bare Co(0001) slab, surface Co atom (bonded to 9 Co, and to N of the adsorbate; 0.2 Å above the adsorbate-free surface's top heavy atom; one of 2 alike) beside intact adsorbed N2O, coverage 1.19 × 10¹⁴ cm⁻² | PBEsol ΔSCF on r2SCAN+rVV10 geometries (remark: at best metastable, as a reacted form is lower; about the mean of a spin-split line) | Co 2p3/2 chemical shift referenced to the substrate's own Co 2p3/2 line: -0.12 eV